Relaxed structures from a DFT study of the reaction O-H* + P(NMe2)3 → O-P(NMe2)2* + HNMe2 (first ligand exchange) on hydroxylated α-Al2O3(0001), with 15.3 bridging OH per nm²

They can include metastable forms, forms that only their symmetry keeps from distorting, and reference structures, such as a clean host or a free molecule. Many lattices were held, and may come from another functional. Learned potentials proposed many of the starting structures, and made any amorphous part.

A slab (49 Al, 6 C, 39 H, 3 N, 84 O and 1 P atoms), relaxed in r2SCAN+rVV10 with the first 35 atoms held:
182
Lattice="12.5758 0 0 -6.2879 10.891 0 0 0 25" pbc="T T F"
Al 0.001 0 6
Al 8.085 1.556 6
Al 3.594 3.112 6
Al -0.897 4.668 6
Al 7.187 6.224 6
Al 2.696 7.78 6
Al -1.796 9.335 6
O 11.002 0.59 6.137
O 1.299 1.069 6.137
O 3.871 1.453 6.137
O 6.511 2.146 6.137
O 9.383 2.625 6.137
O -0.621 3.009 6.137
O 2.019 3.702 6.137
O 4.892 4.181 6.137
O 7.464 4.565 6.137
O -2.472 5.258 6.137
O 0.401 5.737 6.137
O 2.972 6.121 6.137
O 5.612 6.814 6.137
O -4.091 7.293 6.137
O -1.519 7.677 6.137
O 1.121 8.369 6.137
O 3.994 8.848 6.137
O 6.565 9.233 6.137
O -3.37 9.925 6.137
O -0.498 10.404 6.137
O 2.074 10.788 6.137
Al 5.39 1.038 7.002
Al 0.899 2.594 7.002
Al 8.984 4.149 7.002
Al 4.492 5.705 7.002
Al 0.001 7.261 7.002
Al -4.49 8.817 7.002
Al 3.594 10.373 7.002
Al 2.697 0.519 7.279
Al 10.78 2.074 7.278
Al 6.289 3.631 7.278
Al 1.797 5.187 7.279
Al -2.694 6.743 7.278
Al 5.391 8.298 7.279
Al 0.897 9.855 7.278
O 4.275 0.068 8.278
O 6.788 0.561 8.276
O 9.601 0.933 8.277
O -0.214 1.62 8.28
O 2.297 2.117 8.278
O 5.107 2.491 8.276
O 7.87 3.179 8.28
O 10.381 3.669 8.275
O 0.615 4.043 8.278
O 3.374 4.736 8.283
O 5.887 5.227 8.277
O 8.7 5.599 8.278
O -1.113 6.289 8.277
O 1.397 6.782 8.278
O 4.205 7.154 8.28
O 6.971 7.845 8.28
O -3.091 8.336 8.278
O -0.283 8.71 8.277
O 2.479 9.403 8.278
O 4.993 9.894 8.276
O -4.77 10.266 8.278
Al -0.899 4.666 9.144
Al 7.186 6.221 9.149
Al 2.692 7.782 9.147
Al -6.282 10.886 9.148
Al 8.087 1.556 9.151
Al 3.596 3.112 9.152
Al -1.793 9.336 9.155
Al 5.39 1.042 9.606
Al 0.899 2.592 9.608
Al 8.977 4.148 9.605
Al 4.481 5.71 9.61
Al -0.001 7.26 9.604
Al -4.485 8.814 9.608
Al 3.594 10.375 9.603
O 8.364 0.132 10.45
O 11.194 0.47 10.465
O 1.121 0.961 10.463
O 3.873 1.684 10.456
O 6.696 2.041 10.463
O 9.196 2.519 10.463
O -0.627 3.22 10.455
O 2.195 3.591 10.475
O 4.701 4.081 10.462
O 7.461 4.79 10.46
O -2.29 5.139 10.458
O 0.205 5.63 10.467
O 2.957 6.351 10.474
O 5.795 6.702 10.465
O 8.301 7.185 10.466
O -1.514 7.885 10.466
O 1.303 8.266 10.463
O 3.816 8.742 10.452
O 6.572 9.455 10.459
O -3.175 9.801 10.466
O -0.685 10.3 10.453
Al 2.717 0.508 11.372
Al 10.778 2.054 11.381
Al 6.286 3.633 11.383
Al 1.778 5.19 11.406
Al -2.69 6.732 11.386
Al 5.397 8.298 11.379
Al 0.903 9.886 11.38
Al -0.004 0.016 11.716
Al 8.065 1.586 11.725
Al 3.565 3.146 11.718
Al -0.935 4.644 11.701
Al 7.166 6.244 11.715
Al 2.685 7.816 11.704
Al -1.782 9.333 11.73
O 6.918 0.472 12.572
H 4.863 0.568 12.632
O 9.606 1.083 12.557
O -0.412 1.537 12.625
O 2.477 1.984 12.62
H 0.332 2.165 12.632
O 5.105 2.678 12.568
O 7.663 3.107 12.628
O 10.512 3.523 12.589
H 8.416 3.725 12.639
O 0.605 4.234 12.574
O 3.158 4.682 12.61
O 6.042 5.116 12.607
H 3.906 5.306 12.631
O 8.703 5.765 12.565
O -1.357 6.136 12.647
O 1.489 6.737 12.615
O 4.21 7.324 12.563
O 6.767 7.766 12.622
O -2.907 8.204 12.614
H 7.521 8.384 12.638
O -0.236 8.985 12.621
O 2.3 9.35 12.581
O 5.158 9.776 12.607
H 3.045 9.975 12.603
O -4.751 10.428 12.561
O -2.201 10.87 12.608
H -0.519 6.606 12.732
H 0.186 8.125 12.742
H 7.168 0.099 13.421
H 2.966 1.641 13.376
H -1.685 3.272 13.435
H 6.462 4.822 13.421
H -2.501 7.941 13.445
H 5.572 9.475 13.421
H 9.768 1.334 13.467
H 5.278 2.95 13.47
H 0.669 4.486 13.51
H 8.876 6.049 13.464
H 1.788 6.505 13.512
H 4.374 7.58 13.471
H -4.578 10.701 13.463
H 1.783 2.861 14.74
H 0.814 8.417 14.908
H 2.681 4.338 14.98
H 2.559 8.605 14.966
H -0.447 2.688 15.05
C 1.925 3.696 15.431
N 0.652 4.404 15.527
C 1.7 8.198 15.506
H -1.412 4.066 15.661
N 1.864 6.747 15.679
C -0.474 3.512 15.775
H 3.946 6.808 15.962
P 0.355 6.001 16.07
H 2.287 3.293 16.391
C 3.045 6.496 16.503
H 1.617 8.716 16.476
H 3.147 5.441 16.749
H -0.46 3.078 16.787
H 3.004 7.067 17.444
N 0.252 5.826 17.765
H -1.053 7.456 17.806
H 1.471 4.144 18.024
C -0.455 6.858 18.498
C 1.04 4.953 18.61
H 0.232 7.534 19.03
H 1.858 5.483 19.123
H -1.127 6.41 19.242
H 0.4 4.506 19.383

A slab (49 Al, 6 C, 39 H, 3 N, 84 O and 1 P atoms), relaxed in r2SCAN+rVV10 with the first 35 atoms held:
182
Lattice="12.5758 0 0 -6.2879 10.891 0 0 0 25" pbc="T T F"
Al 0.001 0 6
Al 8.085 1.556 6
Al 3.594 3.112 6
Al -0.897 4.668 6
Al 7.187 6.224 6
Al 2.696 7.78 6
Al -1.796 9.335 6
O 11.002 0.59 6.137
O 1.299 1.069 6.137
O 3.871 1.453 6.137
O 6.511 2.146 6.137
O 9.383 2.625 6.137
O -0.621 3.009 6.137
O 2.019 3.702 6.137
O 4.892 4.181 6.137
O 7.464 4.565 6.137
O -2.472 5.258 6.137
O 0.401 5.737 6.137
O 2.972 6.121 6.137
O 5.612 6.814 6.137
O -4.091 7.293 6.137
O -1.519 7.677 6.137
O 1.121 8.369 6.137
O 3.994 8.848 6.137
O 6.565 9.233 6.137
O -3.37 9.925 6.137
O -0.498 10.404 6.137
O 2.074 10.788 6.137
Al 5.39 1.038 7.002
Al 0.899 2.594 7.002
Al 8.984 4.149 7.002
Al 4.492 5.705 7.002
Al 0.001 7.261 7.002
Al -4.49 8.817 7.002
Al 3.594 10.373 7.002
Al 2.696 0.519 7.278
Al 10.78 2.075 7.278
Al 6.289 3.631 7.278
Al 1.798 5.188 7.28
Al -2.694 6.742 7.278
Al 5.39 8.299 7.28
Al 0.899 9.855 7.278
O 4.278 0.065 8.279
O 6.789 0.559 8.277
O 9.6 0.933 8.277
O -0.214 1.624 8.278
O 2.298 2.115 8.275
O 5.108 2.487 8.275
O 7.87 3.178 8.278
O 10.382 3.671 8.273
O 0.618 4.046 8.278
O 3.375 4.736 8.285
O 5.887 5.226 8.273
O 8.699 5.6 8.274
O -1.11 6.289 8.277
O 1.4 6.784 8.277
O 4.203 7.151 8.286
O 6.968 7.847 8.277
O -3.094 8.339 8.273
O -0.28 8.711 8.279
O 2.477 9.403 8.277
O 4.992 9.896 8.275
O -4.774 10.268 8.276
Al 3.597 3.108 9.147
Al -0.895 4.667 9.144
Al 7.183 6.222 9.143
Al -1.795 9.332 9.15
Al 0.002 0 9.151
Al 8.088 1.555 9.151
Al 2.691 7.784 9.152
Al 5.394 1.033 9.607
Al 0.898 2.593 9.607
Al 8.982 4.149 9.603
Al 4.481 5.705 9.614
Al 0.002 7.264 9.608
Al -4.494 8.821 9.602
Al 3.594 10.376 9.607
O -1.528 7.899 10.448
O 3.81 8.741 10.447
O 8.364 0.123 10.459
O 11.19 0.483 10.465
O 1.114 0.964 10.461
O 3.875 1.673 10.457
O 6.701 2.032 10.462
O 9.199 2.522 10.463
O -0.62 3.238 10.453
O 2.206 3.578 10.467
O 4.712 4.07 10.456
O 7.462 4.788 10.454
O -2.283 5.147 10.451
O 0.228 5.648 10.475
O 2.946 6.334 10.493
O 5.797 6.699 10.46
O 8.295 7.186 10.451
O 1.313 8.248 10.475
O 6.564 9.461 10.457
O -3.184 9.812 10.461
O -0.682 10.293 10.463
Al 2.7 0.516 11.382
Al 10.784 2.081 11.384
Al 6.297 3.627 11.379
Al 1.802 5.149 11.417
Al -2.703 6.741 11.365
Al 5.394 8.306 11.383
Al 0.905 9.852 11.386
Al -0.017 0.03 11.722
Al 8.067 1.572 11.722
Al 3.589 3.117 11.709
Al -0.916 4.696 11.702
Al 7.165 6.24 11.706
Al 2.699 7.791 11.717
Al -1.814 9.355 11.72
O 8.708 5.765 12.546
O 4.256 7.338 12.523
O -0.268 8.87 12.533
O 6.936 0.44 12.595
O 9.612 1.108 12.566
O -0.415 1.556 12.625
O 2.453 2.001 12.602
O 5.128 2.651 12.56
O 7.668 3.099 12.622
O -2.036 3.567 12.605
H 8.426 3.711 12.638
O 0.609 4.269 12.575
O 3.2 4.64 12.597
O 6.052 5.112 12.61
H 3.93 5.285 12.595
O -1.333 6.227 12.602
H -0.629 6.896 12.567
O 6.8 7.787 12.595
O -2.949 8.226 12.595
H 7.562 8.396 12.563
O 2.285 9.322 12.607
O 5.14 9.792 12.597
H 3.038 9.94 12.643
O -4.763 10.439 12.555
O -2.22 10.875 12.622
H 4.831 0.589 12.651
H 0.34 2.171 12.656
O 1.676 6.692 12.816
H 7.271 0.138 13.443
H 2.837 1.707 13.433
H -1.612 3.276 13.418
H 0.642 4.717 13.448
H 6.469 4.809 13.423
H -2.578 7.94 13.435
H 5.474 9.5 13.449
H 9.771 1.374 13.472
H 5.299 2.908 13.466
H 8.904 5.989 13.457
H 4.204 7.548 13.464
H -0.026 8.852 13.466
H -4.582 10.656 13.47
P 1.41 7.035 14.375
H 6.978 7.774 14.512
H 2.436 4.188 14.732
H 3.998 5.506 14.733
N 0.838 5.527 15.006
N 2.963 7.312 15.054
H -3.876 9.387 15.224
H 0.949 3.466 15.34
H -3.415 6.938 15.338
C 1.602 4.346 15.413
H -1.051 4.77 15.538
H 7.771 5.834 15.55
C 3.952 6.315 15.461
H -0.945 6.536 15.461
H 4.94 6.791 15.513
N 7.22 7.853 15.503
H 2.341 9.263 15.504
H -5.561 9.935 15.468
C -0.408 5.633 15.755
C 8.172 6.814 15.831
H 4.064 8.935 15.797
C -4.824 9.178 15.759
C 3.051 8.519 15.869
H 1.956 4.42 16.45
H 3.736 5.898 16.455
H -0.233 5.664 16.842
H -4.633 9.304 16.83
H 8.363 6.796 16.909
H 2.847 8.325 16.934

A slab (49 Al, 6 C, 39 H, 3 N, 84 O and 1 P atoms), relaxed in r2SCAN+rVV10 with the first 35 atoms held:
182
Lattice="12.5758 0 0 -6.2879 10.891 0 0 0 25" pbc="T T F"
Al 0.001 0 6
Al 8.085 1.556 6
Al 3.594 3.112 6
Al -0.897 4.668 6
Al 7.187 6.224 6
Al 2.696 7.78 6
Al -1.796 9.335 6
O 11.002 0.59 6.137
O 1.299 1.069 6.137
O 3.871 1.453 6.137
O 6.511 2.146 6.137
O 9.383 2.625 6.137
O -0.621 3.009 6.137
O 2.019 3.702 6.137
O 4.892 4.181 6.137
O 7.464 4.565 6.137
O -2.472 5.258 6.137
O 0.401 5.737 6.137
O 2.972 6.121 6.137
O 5.612 6.814 6.137
O -4.091 7.293 6.137
O -1.519 7.677 6.137
O 1.121 8.369 6.137
O 3.994 8.848 6.137
O 6.565 9.233 6.137
O -3.37 9.925 6.137
O -0.498 10.404 6.137
O 2.074 10.789 6.137
Al 5.391 1.038 7.002
Al 0.899 2.594 7.002
Al 8.984 4.149 7.002
Al 4.492 5.705 7.002
Al 0.001 7.261 7.002
Al -4.491 8.817 7.002
Al 3.594 10.373 7.002
Al 2.696 0.519 7.278
Al 10.78 2.075 7.278
Al 6.289 3.631 7.278
Al 1.797 5.187 7.278
Al -2.694 6.742 7.278
Al 5.39 8.298 7.279
Al 0.899 9.854 7.278
O 4.276 0.066 8.279
O 6.788 0.559 8.277
O 9.599 0.932 8.278
O -0.216 1.621 8.278
O 2.297 2.113 8.274
O 5.108 2.487 8.276
O 7.869 3.178 8.28
O 10.38 3.671 8.275
O 0.615 4.042 8.274
O 3.378 4.734 8.277
O 5.89 5.227 8.276
O 8.699 5.6 8.277
O -1.115 6.291 8.276
O 1.398 6.783 8.275
O 4.209 7.156 8.278
O 6.971 7.846 8.28
O -3.094 8.339 8.277
O -0.283 8.712 8.277
O 2.48 9.402 8.279
O 4.991 9.894 8.277
O -4.774 10.267 8.278
Al 8.087 1.555 9.15
Al 3.594 3.11 9.146
Al -0.897 4.667 9.148
Al 7.187 6.222 9.15
Al -1.794 9.334 9.149
Al -6.287 10.89 9.148
Al 2.696 7.778 9.152
Al 5.389 1.038 9.607
Al 0.896 2.594 9.604
Al 8.981 4.151 9.606
Al 4.488 5.706 9.606
Al -0.001 7.262 9.605
Al -4.493 8.818 9.607
Al 3.591 10.372 9.607
O 0.209 5.628 10.449
O 8.361 0.122 10.462
O 11.186 0.476 10.464
O 1.112 0.964 10.461
O 3.871 1.677 10.458
O 6.695 2.033 10.467
O 9.195 2.52 10.463
O -0.626 3.23 10.454
O 2.206 3.587 10.455
O 4.709 4.075 10.459
O 7.462 4.79 10.461
O -2.289 5.144 10.465
O 2.969 6.346 10.458
O 5.797 6.7 10.466
O 8.298 7.188 10.463
O -1.52 7.902 10.46
O 1.306 8.259 10.463
O 3.806 8.743 10.465
O 6.564 9.457 10.461
O -3.186 9.813 10.466
O -0.684 10.299 10.463
Al 2.698 0.519 11.382
Al 10.779 2.074 11.379
Al 6.29 3.629 11.384
Al 1.79 5.18 11.381
Al -2.691 6.74 11.38
Al 5.391 8.297 11.381
Al 0.901 9.851 11.383
Al 12.555 0.021 11.715
Al 8.063 1.575 11.718
Al 3.572 3.135 11.71
Al -0.914 4.684 11.715
Al 7.166 6.244 11.717
Al 2.671 7.791 11.722
Al -1.818 9.357 11.717
O 6.943 0.44 12.608
H 4.822 0.604 12.646
O 9.606 1.101 12.565
O -0.418 1.548 12.617
O 2.452 2 12.601
H 0.328 2.176 12.606
O 5.111 2.66 12.567
O 7.664 3.097 12.626
O -2.04 3.554 12.61
H 8.42 3.711 12.645
O 0.623 4.213 12.553
O 3.172 4.658 12.604
O 6.048 5.109 12.613
H 3.916 5.285 12.616
O 8.708 5.769 12.567
O -1.317 6.212 12.617
O 1.528 6.667 12.579
H -0.554 6.818 12.629
O 4.218 7.322 12.562
O 6.764 7.765 12.625
O -2.938 8.22 12.608
H 7.519 8.381 12.645
O -0.278 8.882 12.567
O 2.273 9.316 12.629
O 5.146 9.778 12.609
H 3.03 9.93 12.647
O -4.768 10.439 12.567
O -2.219 10.878 12.626
H 7.353 0.15 13.428
H 2.861 1.722 13.425
H -1.616 3.263 13.423
H 6.47 4.809 13.423
H 1.797 6.349 13.447
H -2.521 7.928 13.424
H 5.56 9.486 13.426
H 9.77 1.384 13.465
H 5.256 2.949 13.469
H 0.804 4.481 13.47
H 8.864 6.056 13.467
H 4.385 7.593 13.466
H -0.113 9.157 13.469
H -4.604 10.724 13.467
H 0.945 2.51 14.738
H 4.334 5.657 14.799
H -1.049 5.688 15.028
H 2.782 7.654 15.072
P 1.46 4.981 15.718
H 1.875 1.439 15.804
C 1.223 2.323 15.777
C 4.134 5.427 15.856
H 4.218 4.348 15.987
C -1.057 5.902 16.1
C 2.692 7.328 16.123
H -1.361 6.952 16.232
H 0.311 2.077 16.345
N 1.926 3.468 16.328
N 2.816 5.885 16.296
H 4.9 5.917 16.468
H 1.728 7.675 16.495
H -1.82 5.274 16.584
N 0.257 5.681 16.671
H 3.483 7.824 16.696
C 2.351 3.264 17.702
H 3.015 2.393 17.757
H 2.898 4.139 18.057
C 0.358 5.984 18.085
H 0.042 7.019 18.28
H 1.5 3.081 18.377
H 1.391 5.878 18.415
H -0.282 5.323 18.687

A slab (49 Al, 6 C, 39 H, 3 N, 84 O and 1 P atoms), relaxed in r2SCAN+rVV10 with the first 35 atoms held:
182
Lattice="12.5758 0 0 -6.2879 10.891 0 0 0 25" pbc="T T F"
Al 0.001 0 6
Al 8.085 1.556 6
Al 3.594 3.112 6
Al -0.897 4.668 6
Al 7.187 6.224 6
Al 2.696 7.78 6
Al -1.796 9.335 6
O 11.002 0.59 6.137
O 1.299 1.069 6.137
O 3.871 1.453 6.137
O 6.511 2.146 6.137
O 9.383 2.625 6.137
O -0.621 3.009 6.137
O 2.019 3.702 6.137
O 4.892 4.181 6.137
O 7.464 4.565 6.137
O -2.472 5.258 6.137
O 0.401 5.737 6.137
O 2.972 6.121 6.137
O 5.612 6.814 6.137
O -4.091 7.293 6.137
O -1.519 7.677 6.137
O 1.121 8.369 6.137
O 3.994 8.848 6.137
O 6.565 9.233 6.137
O -3.37 9.925 6.137
O -0.498 10.404 6.137
O 2.074 10.789 6.137
Al 5.391 1.038 7.002
Al 0.899 2.594 7.002
Al 8.984 4.149 7.002
Al 4.492 5.705 7.002
Al 0.001 7.261 7.002
Al -4.491 8.817 7.002
Al 3.594 10.373 7.002
Al 2.696 0.519 7.278
Al 10.78 2.075 7.279
Al 6.289 3.631 7.278
Al 1.797 5.187 7.277
Al -2.694 6.743 7.278
Al 5.39 8.298 7.279
Al 0.899 9.854 7.278
O 4.276 0.067 8.279
O 6.788 0.56 8.277
O 9.599 0.932 8.278
O -0.216 1.621 8.279
O 2.296 2.113 8.275
O 5.107 2.487 8.277
O 7.869 3.178 8.28
O 10.38 3.671 8.277
O 0.615 4.042 8.274
O 3.378 4.734 8.277
O 5.89 5.227 8.276
O 8.7 5.599 8.278
O -1.116 6.291 8.276
O 1.398 6.783 8.274
O 4.21 7.156 8.276
O 6.971 7.846 8.28
O -3.094 8.339 8.277
O -0.283 8.712 8.275
O 2.481 9.403 8.278
O 4.991 9.894 8.277
O -4.774 10.267 8.278
Al 8.087 1.554 9.15
Al 3.593 3.11 9.147
Al -0.896 4.668 9.148
Al 2.696 7.778 9.148
Al -1.795 9.334 9.148
Al -6.286 10.889 9.15
Al 7.188 6.222 9.15
Al 5.388 1.039 9.606
Al 0.896 2.593 9.606
Al 8.981 4.15 9.607
Al 4.489 5.705 9.605
Al -0.001 7.262 9.605
Al -4.494 8.818 9.607
Al 3.591 10.372 9.607
O 0.208 5.626 10.446
O 8.361 0.122 10.461
O 11.187 0.476 10.465
O 1.111 0.963 10.463
O 3.869 1.678 10.46
O 6.695 2.033 10.467
O 9.196 2.519 10.463
O -0.622 3.231 10.46
O 2.203 3.588 10.457
O 4.708 4.074 10.458
O 7.463 4.789 10.463
O -2.289 5.144 10.466
O 2.97 6.346 10.451
O 5.797 6.699 10.466
O 8.298 7.188 10.464
O -1.52 7.903 10.459
O 1.306 8.264 10.455
O 3.807 8.743 10.464
O 6.563 9.456 10.461
O -3.186 9.813 10.465
O -0.685 10.301 10.462
Al 2.696 0.519 11.383
Al 10.782 2.073 11.381
Al 6.289 3.629 11.384
Al 1.793 5.186 11.378
Al -2.691 6.741 11.381
Al 5.39 8.295 11.384
Al 0.9 9.851 11.38
Al 12.554 0.019 11.718
Al 8.064 1.576 11.718
Al 3.57 3.134 11.71
Al -0.916 4.686 11.714
Al 7.166 6.243 11.718
Al 2.67 7.79 11.716
Al -1.819 9.357 11.713
O 6.946 0.44 12.611
H 4.818 0.607 12.646
O 9.607 1.097 12.56
O -0.421 1.542 12.627
O 2.445 2.002 12.602
H 0.334 2.158 12.644
O 5.11 2.658 12.566
O 7.663 3.097 12.626
O -2.042 3.553 12.607
H 8.42 3.71 12.646
O 0.621 4.219 12.568
O 3.172 4.658 12.599
O 6.047 5.108 12.613
H 3.909 5.293 12.602
O 8.708 5.77 12.57
O -1.315 6.213 12.617
O 1.522 6.671 12.551
H -0.551 6.819 12.627
O 4.214 7.318 12.561
O 6.764 7.764 12.626
O -2.936 8.22 12.61
H 7.518 8.381 12.643
O -0.28 8.889 12.569
O 2.274 9.316 12.624
O 5.143 9.775 12.609
H 3.033 9.927 12.638
O -4.767 10.433 12.562
O -2.221 10.878 12.625
H 7.363 0.146 13.426
H 2.839 1.726 13.434
H -1.629 3.256 13.424
H 6.466 4.811 13.426
H -2.509 7.923 13.419
H 5.548 9.477 13.429
H 9.779 1.354 13.466
H 5.263 2.945 13.467
H 0.808 4.556 13.452
H 8.864 6.06 13.469
H 1.708 6.403 13.466
H 4.366 7.565 13.474
H -0.148 9.197 13.467
H -4.593 10.689 13.468
H 3.859 5.305 14.782
H 1.502 8.236 14.777
H 0.123 3.011 15.027
H -1.462 5.036 14.968
P 1.353 5.707 15.727
C 1.198 8.404 15.813
H 0.31 9.056 15.815
C 3.981 5.227 15.865
C -1.239 5.114 16.045
C 0.29 3.262 16.088
H 4.646 4.38 16.075
H 4.475 6.138 16.243
H -1.392 6.153 16.34
H 2.006 8.953 16.32
H 1.297 2.942 16.354
N 0.12 4.685 16.379
N 2.687 4.996 16.486
N 0.9 7.151 16.477
H -1.948 4.49 16.597
H -0.43 2.692 16.684
C 2.757 4.776 17.918
C 0.487 7.292 17.858
H -0.389 7.952 17.926
H 3.415 3.925 18.131
H 1.764 4.55 18.309
H 0.214 6.318 18.265
H 3.157 5.651 18.454
H 1.281 7.73 18.48

A slab (49 Al, 6 C, 39 H, 3 N, 84 O and 1 P atoms), relaxed in r2SCAN+rVV10 with the first 35 atoms held:
182
Lattice="12.5758 0 0 -6.2879 10.891 0 0 0 25" pbc="T T F"
Al 0.001 0 6
Al 8.085 1.556 6
Al 3.594 3.112 6
Al -0.897 4.668 6
Al 7.187 6.224 6
Al 2.696 7.78 6
Al -1.796 9.335 6
O 11.002 0.59 6.137
O 1.299 1.069 6.137
O 3.871 1.453 6.137
O 6.511 2.146 6.137
O 9.383 2.625 6.137
O -0.621 3.009 6.137
O 2.019 3.702 6.137
O 4.892 4.181 6.137
O 7.464 4.565 6.137
O -2.472 5.258 6.137
O 0.401 5.737 6.137
O 2.972 6.121 6.137
O 5.612 6.814 6.137
O -4.091 7.293 6.137
O -1.519 7.677 6.137
O 1.121 8.369 6.137
O 3.994 8.848 6.137
O 6.565 9.233 6.137
O -3.37 9.925 6.137
O -0.498 10.404 6.137
O 2.074 10.789 6.137
Al 5.391 1.038 7.002
Al 0.899 2.594 7.002
Al 8.984 4.149 7.002
Al 4.492 5.705 7.002
Al 0.001 7.261 7.002
Al -4.491 8.817 7.002
Al 3.594 10.373 7.002
Al 2.695 0.519 7.278
Al 10.78 2.075 7.278
Al 6.288 3.631 7.278
Al 1.798 5.187 7.278
Al -2.694 6.742 7.278
Al 5.391 8.298 7.279
Al 0.899 9.855 7.278
O 4.276 0.066 8.276
O 6.789 0.559 8.275
O 9.599 0.932 8.278
O -0.217 1.623 8.277
O 2.295 2.115 8.273
O 5.108 2.488 8.275
O 7.87 3.179 8.279
O 10.38 3.672 8.277
O 0.614 4.045 8.275
O 3.379 4.735 8.277
O 5.89 5.227 8.278
O 8.7 5.599 8.278
O -1.114 6.29 8.279
O 1.398 6.783 8.277
O 4.21 7.156 8.278
O 6.97 7.845 8.28
O -3.093 8.337 8.276
O -0.282 8.711 8.277
O 2.48 9.402 8.28
O 4.991 9.894 8.277
O -4.774 10.265 8.275
Al 0.002 0 9.148
Al 8.086 1.555 9.149
Al 3.594 3.11 9.147
Al -0.896 4.667 9.148
Al -1.796 9.334 9.146
Al 7.187 6.222 9.151
Al 2.697 7.778 9.15
Al 5.387 1.039 9.606
Al 0.898 2.594 9.605
Al 8.98 4.151 9.607
Al 4.489 5.704 9.607
Al -0.001 7.263 9.606
Al -4.494 8.817 9.607
Al 3.592 10.373 9.607
O 1.106 0.956 10.449
O 3.865 1.678 10.446
O 8.362 0.122 10.461
O 11.185 0.475 10.466
O 6.699 2.032 10.461
O 9.198 2.521 10.464
O -0.621 3.235 10.459
O 2.204 3.599 10.451
O 4.704 4.075 10.463
O 7.462 4.788 10.462
O -2.288 5.146 10.466
O 0.213 5.633 10.462
O 2.972 6.346 10.462
O 5.796 6.699 10.468
O 8.297 7.187 10.464
O -1.52 7.901 10.459
O 1.306 8.257 10.466
O 3.807 8.743 10.464
O 6.564 9.454 10.463
O -3.187 9.811 10.46
O -0.681 10.298 10.457
Al 2.693 0.521 11.381
Al 10.783 2.073 11.379
Al 6.287 3.626 11.382
Al 1.798 5.183 11.38
Al -2.694 6.743 11.382
Al 5.392 8.296 11.384
Al 0.9 9.853 11.383
Al 12.559 0.017 11.716
Al 8.065 1.576 11.716
Al 3.567 3.123 11.715
Al -0.922 4.689 11.715
Al 7.163 6.241 11.721
Al 2.674 7.8 11.717
Al -1.816 9.358 11.709
O 2.416 2.004 12.543
O 5.116 2.64 12.54
O 6.945 0.442 12.61
H 4.799 0.628 12.638
O 9.608 1.101 12.567
O -0.414 1.547 12.616
H 0.35 2.154 12.611
O 7.661 3.095 12.628
O -2.038 3.552 12.61
H 8.414 3.712 12.648
O 0.618 4.22 12.567
O 3.172 4.648 12.625
O 6.041 5.105 12.609
H 3.93 5.261 12.639
O 8.707 5.768 12.566
O -1.321 6.211 12.625
O 1.553 6.664 12.608
H -0.565 6.826 12.642
O 4.215 7.324 12.568
O 6.764 7.763 12.627
O -2.934 8.224 12.611
O -0.278 8.882 12.566
O 2.274 9.32 12.626
O 5.15 9.777 12.615
H 3.028 9.936 12.647
O -4.767 10.438 12.574
O -2.222 10.879 12.601
H 7.518 8.38 12.65
H 7.357 0.15 13.429
H -1.612 3.255 13.42
H 6.443 4.8 13.428
H 1.964 6.377 13.428
H -2.512 7.92 13.42
H 5.578 9.478 13.423
H 9.764 1.388 13.467
H 2.612 1.791 13.473
H 5.294 2.816 13.465
H 0.765 4.51 13.469
H 8.871 6.041 13.469
H 4.377 7.61 13.468
H -0.118 9.168 13.467
H -4.566 10.743 13.463
H -2.394 10.257 14.798
H 4.593 4.08 14.913
H 0.293 0.931 14.966
H 2.318 4.613 15.158
P 2.791 1.63 15.764
C -2.078 10.262 15.845
H 5.341 2.782 15.898
C 4.639 3.618 15.913
H -1.019 9.97 15.886
C 0.153 1.044 16.043
H -0.635 1.8 16.192
C 2.353 4.248 16.199
N 4.056 0.707 16.4
N 3.322 3.17 16.356
H -2.651 9.509 16.409
H 12.36 0.095 16.458
H 1.357 3.915 16.493
H 5.019 4.376 16.609
N 1.386 1.459 16.681
H 2.64 5.087 16.843
H 5.623 0.563 17.779
C 4.557 0.823 17.757
C 1.267 1.732 18.098
H 4.443 1.848 18.112
H 0.471 2.468 18.289
H 4.034 0.146 18.451
H 2.201 2.145 18.48
H 1.02 0.822 18.663
